Compound  System  Method  Remark  Result
OH-terminated amorphous TiO₂ (4.1 OH nm⁻²)  reaction O-[C3H9Si]* + MoCl5 → O-MoCl4* + [C3H9Si]Cl at a full inhibitor layer of (dimethylamino)trimethylsilane (bound by SiMe3(NMe2) + H* → SiC3H9* + C2H7N; 3.4 per nm²), 1.46 nm² cell  r2SCAN+rVV10  a surface atom is drawn up, over an unknown barrier; an unconfirmed saddle; one patch of a glass that a learned potential made; other bonds change too  r‡(Si–Cl) for the reacting atoms 2.47 Å; r‡(Mo–O) for the reacting atoms 1.74 Å; r‡(Si–O) for the reacting atoms 1.94 Å; r‡(Mo–Cl) for the reacting atoms 2.53 Å
OH-terminated amorphous SiO₂ (4.1 OH nm⁻²)  reaction O-[C3H9Si]* + Si2Cl6 → O-Si(SiCl3)Cl2* + [C3H9Si]Cl at a full inhibitor layer of (dimethylamino)trimethylsilane (bound by SiMe3(NMe2) + H* → SiC3H9* + C2H7N; 2.8 per nm²), less one molecule per cell,, 1.45 nm² cell  r2SCAN+rVV10  one patch of a glass that a learned potential made; the slab has a lower form  TS Si···Cl distance, shorter reacting contact 2.11 Å; longer of the two reacting Si-Cl distances at the TS 3.21 Å; TS Si···O distance, shorter reacting contact 1.81 Å; longer of the two reacting Si-O distances at the TS 2.59 Å
OH-terminated amorphous Al₂O₃ (7.2 OH nm⁻²)  reaction O-[C2H6ClSi]* + MoO2Cl2 → O-MoO2Cl* + [C2H6ClSi]Cl at a full inhibitor layer of dichlorodimethylsilane (bound by SiMe2Cl2 + H* → SiC2H6Cl* + HCl; 3.6 per nm²), 1.11 nm² cell  r2SCAN+rVV10  one patch of a glass that a learned potential made; the slab has a lower form  r‡(Si–Cl) for the reacting atoms 2.20 Å; r‡(Mo–O) for the reacting atoms 1.94 Å; r‡(Si–O) for the reacting atoms 2.24 Å; r‡(Mo–Cl) for the reacting atoms 2.65 Å
amorphous MoO₃ with 4.1 OH/nm² (model of the native oxide on Mo)  reaction O-[C3H9Si]* + HfCl4 → O-HfCl3* + [C3H9Si]Cl at a full inhibitor layer of (dimethylamino)trimethylsilane (bound by SiMe3(NMe2) + H* → SiC3H9* + C2H7N; 2.7 per nm²), less one molecule per cell,, 1.46 nm² cell  r2SCAN+rVV10  one patch of a glass that a learned potential made  r‡(Si–Cl) for the reacting atoms 2.54 Å; r‡(Hf–O) for the reacting atoms 3.66 Å; r‡(Si–O) for the reacting atoms 2.13 Å; r‡(Hf–Cl) for the reacting atoms 2.54 Å